compound & space group & experiment & theory & result \\
\hline
orthorhombic Tl3I2Br & Cmmm, #65 & - & r2SCAN+rVV10 & density 6.82 g/cm³; energy above competing phases 44 meV/atom; cohesive energy 2.66 eV/atom \\
rhombohedral ThCuPO & R-3m, #166 & - & r²SCAN & density 8.47 g/cm³; energy above competing phases 108 meV/atom; cohesive energy 6.09 eV/atom \\
Na2PdCuH6 & Fm-3m & - & r²SCAN & density 4.18 g/cm³; cohesive energy 2.61 eV/atom; states at Fermi level 0.119 per eV per atom \\
trigonal ordered Ba1.5Sr0.5Pt & P-3m1, #164 & - & r²SCAN & density 5.55 g/cm³; energy above competing phases 10 meV/atom; cohesive energy 3.92 eV/atom; states at Fermi level 0.46 per eV per atom \\
orthorhombic Ca5Ti2Sb6 & Pbam, #55 & - & r²SCAN & density 4.33 g/cm³; energy above competing phases 55 meV/atom; cohesive energy 3.63 eV/atom \\
monoclinic BaLa2ON2 & Cm, #8 & - & r²SCAN & density 6.34 g/cm³; energy above competing phases 49 meV/atom; cohesive energy 5.60 eV/atom \\
monoclinic Sb2SiO5 & C2/c, #15 & - & r²SCAN & density 4.22 g/cm³; energy above competing phases 32 meV/atom; cohesive energy 4.98 eV/atom \\
trigonal KYbAu2Sb2 & P-3m1, #164 & - & r2SCAN+rVV10 & density 8.50 g/cm³; energy above competing phases -35 meV/atom; cohesive energy 3.46 eV/atom; states at Fermi level 0.91 per eV per atom \\
matlockite-type BiOCl & - & density = 7.7 g/cm³ (bismoclite, calculated from X-ray cell) & r2SCAN+D4 & density 7.70 g/cm³ \\
monoclinic UO2(SeO3) & P2_1/m, #11 & - & r2SCAN+rVV10 & density 6.37 g/cm³; energy above competing phases -28 meV/atom; cohesive energy 5.51 eV/atom \\
NS & Cmc21 & NS (P21/c): density = 2.22 g/cm³ & r²SCAN & density 2.00 g/cm³; energy above competing phases 600 meV/atom; cohesive energy 3.28 eV/atom; states at Fermi level 0.17 per eV per atom \\
tetragonal KNaO & P4/nmm, #129 & - & r²SCAN & density 2.67 g/cm³; energy above competing phases 2 meV/atom; cohesive energy 2.85 eV/atom \\
monoclinic Sr2Sb2O2Se3 & C2/c, #15 & - & r2SCAN+rVV10 & density 5.34 g/cm³; energy above competing phases -20 meV/atom; cohesive energy 4.29 eV/atom \\
Ca2OsH6 & Fm-3m & - & r²SCAN & density 4.90 g/cm³; energy above competing phases -260 meV/atom \\
cubic LaPtSn & F-43m, #216 & - & r2SCAN+rVV10 & density 9.43 g/cm³; cohesive energy 5.60 eV/atom; states at Fermi level 1.447 per eV per atom \\
monoclinic Li2P2S6 & C2/m, #12 & - & r2SCAN+D4 & density 2.17 g/cm³; energy above competing phases 16 meV/atom \\
monoclinic SnNbCl7 & Cm, #8 & - & r2SCAN+rVV10 & density 3.01 g/cm³; energy above competing phases 47 meV/atom; cohesive energy 3.57 eV/atom \\
rhombohedral RbICl2 & R-3m, #166 & - & r2SCAN+rVV10 & density 3.67 g/cm³; energy above competing phases 13 meV/atom; cohesive energy 2.54 eV/atom \\
hexagonal Li3Rh4H4 & P-6m2, #187 & - & r²SCAN & density 7.10 g/cm³; cohesive energy 3.34 eV/atom; states at Fermi level 0.374 per eV per atom \\
rhombohedral TlTa(BO3)2 & R-3, #148 & - & PBEsol & density 6.38 g/cm³ \\
tetragonal SrLaPd2H4 & P4/mmm, #123 & - & r²SCAN & density 6.66 g/cm³; energy above competing phases 74 meV/atom; cohesive energy 3.52 eV/atom; states at Fermi level 0.24 per eV per atom \\
rhombohedral GaF3 & - & density = 4.47 g/cm³ (rhombohedral), cohesive energy = 4.35 eV per atom (heats of formation) & r²SCAN & density 4.56 g/cm³; energy above competing phases -1028 meV/atom; cohesive energy 4.27 eV/atom \\
MgPtSn & R-3m & - & r²SCAN & density 8.88 g/cm³; energy above competing phases 59 meV/atom; cohesive energy 4.22 eV/atom; states at Fermi level 0.31 per eV per atom \\
orthorhombic K2PtSe2 & Immm, #71 & - & r²SCAN & density 5.29 g/cm³; energy above competing phases -93 meV/atom; cohesive energy 3.57 eV/atom \\
rhombohedral Lu2O2IBr & R-3m, #166 & - & rev-vdW-DF2 & density 7.71 g/cm³; energy above competing phases 29 meV/atom \\
orthorhombic CaCuN & Pnma, #62 & - & r²SCAN & density 4.45 g/cm³; cohesive energy 4.01 eV/atom; states at Fermi level 0.281 per eV per atom \\
orthorhombic LaNiPdAl5 & Imm2, #44 & - & PBEsol & density 5.19 g/cm³; states at Fermi level 0.33 per eV per atom \\
PbBrCl & Pnma & - & r2SCAN+rVV10 & density 6.58 g/cm³; cohesive energy 3.24 eV/atom \\
trigonal Lu3Ru3GeAs2 & P3m1, #156 & - & r²SCAN & density 9.17 g/cm³; energy above competing phases 515 meV/atom; cohesive energy 5.12 eV/atom; states at Fermi level 0.58 per eV per atom \\
HfTaCN & R3m & - & r²SCAN & density 14.00 g/cm³; cohesive energy 7.92 eV/atom; states at Fermi level 0.29 per eV per atom \\
matlockite-type BaClF & P4/nmm & density = 4.51 g/cm³ (tetragonal, 291 K) & r2SCAN+rVV10 & density 4.63 g/cm³; energy above competing phases -59 meV/atom; cohesive energy 5.18 eV/atom \\
ThTcH4 & P-6m2 & - & r²SCAN & density 9.20 g/cm³; energy above competing phases 346 meV/atom; cohesive energy 3.70 eV/atom; states at Fermi level 0.38 per eV per atom \\